Computed values

Mn4BiSb3 (Pmm2)
functional: DFT (r2SCAN)
N(E_F): 0.40 per eV per atom

Cu₉Se₈ (No. 1)
functional: DFT (r2SCAN)
N(E_F): 0.75 per eV per atom

CaLa3Y3Se8 (R-3m)
functional: r²SCAN+rVV10
N(E_F): 0.27 per eV per atom

Pt₈Al₂₁ (No. 88)
functional: DFT (r2SCAN)
N(E_F): 0.21 per eV per atom

La₃O₂Se₂ (No. 12)
functional: DFT (r2SCAN)
N(E_F): 0.30 per eV per atom

Co2NiRh (Pmma)
functional: DFT (r2SCAN)
N(E_F): 0.94 per eV per atom

Zr₃FeIr₂ZnAl₂ (No. 38)
functional: DFT (r2SCAN)
N(E_F): 0.65 per eV per atom

Ti₆IrPd (No. 139)
functional: DFT (r2SCAN)
N(E_F): 1.02 per eV per atom

La₃Ni₄Al₂ (No. 12)
functional: DFT (r2SCAN)
N(E_F): 0.75 per eV per atom

In₂TiTa₂Se₆ (No. 12)
functional: r²SCAN+rVV10
N(E_F): 0.32 per eV per atom

L12-ordered Cu₃Ag
functional: DFT (r2SCAN)
N(E_F): 0.29 per eV per atom

La₃Ag₂Al (No. 164)
functional: DFT (r2SCAN)
N(E_F): 0.89 per eV per atom

Rh2SnS3 (P-3m1)
functional: DFT (r2SCAN)
N(E_F): 0.16 per eV per atom

Hf₂PbC (hafnium lead carbide) (No. 194)
functional: DFT (r2SCAN)
N(E_F): 0.36 per eV per atom

Ti4Ta2Ge5 (Ibam)
functional: DFT (r2SCAN)
N(E_F): 0.52 per eV per atom

Ca3HfPt4 (P4/mmm)
functional: DFT (r2SCAN)
N(E_F): 0.42 per eV per atom

LaMg₂Au₂Zn₂ (No. 166)
functional: DFT (r2SCAN)
N(E_F): 0.66 per eV per atom

Mn₂AgAu₉ (No. 123)
functional: DFT (r2SCAN)
N(E_F): 0.35 per eV per atom

Ca₂Zn₅Si (No. 63)
functional: DFT (r2SCAN)
N(E_F): 0.52 per eV per atom

Sr₂Pd₃CuAs₄ (No. 115)
functional: DFT (r2SCAN)
N(E_F): 0.37 per eV per atom

Y₂Mn₁₇C₃ (No. 146)
functional: DFT (r2SCAN)
N(E_F): 0.79 per eV per atom

Sc4PtZnGa2 (R-3m)
functional: DFT (r2SCAN)
N(E_F): 0.42 per eV per atom

Ba₃RhC₄ (No. 12)
functional: DFT (r2SCAN)
N(E_F): 0.41 per eV per atom

AgAu₄Zn₂Si (No. 166)
functional: DFT (r2SCAN)
N(E_F): 0.26 per eV per atom

Sc₂SbSe (No. 62)
functional: DFT (r2SCAN)
N(E_F): 0.43 per eV per atom

La₅MgGa₄ (No. 123)
functional: DFT (r2SCAN)
N(E_F): 0.66 per eV per atom

Ag₆Ga (No. 148)
functional: DFT (r2SCAN)
N(E_F): 0.28 per eV per atom

CoPdCu (No. 129)
functional: DFT (r2SCAN)
N(E_F): 0.68 per eV per atom

Fe9ZnSi2 (I4/mmm)
functional: DFT (r2SCAN)
N(E_F): 0.58 per eV per atom

Mo5Mn5Si6 (Amm2)
functional: DFT (r2SCAN)
N(E_F): 0.52 per eV per atom

beta-Mn₃Al₉Si
functional: DFT (r2SCAN)
N(E_F): 0.38 per eV per atom

ZrTaAlC (No. 187)
functional: DFT (r2SCAN)
N(E_F): 0.40 per eV per atom